Calculated properties

orthorhombic potassium indium antimonide (K3InSb2) (#72), temperature: 300 / r²SCAN+rVV10 / c-axis lattice thermal conductivity at 300 K from the Boltzmann transport equation with r2SCAN: 0.72 W m-1 K-1
BaLu2PdO5 (Pnma), temperature: 300 / DFT-r2SCAN / c-axis lattice thermal conductivity at 300 K from the Boltzmann transport equation with r2SCAN: 1.91 W m-1 K-1
hexagonal beryllium polonide (BePo) (#186), temperature: 300 / DFT-r2SCAN / c-axis lattice thermal conductivity at 300 K from the Boltzmann transport equation with r2SCAN: 34.54 W m-1 K-1
cubic gallium arsenide, temperature: 300 / DFT-r2SCAN / c-axis lattice thermal conductivity at 300 K from the Boltzmann transport equation with r2SCAN: 44.26 W m-1 K-1; vs measured: thermal conductivity = 0.46 W/(cm K) (300 K)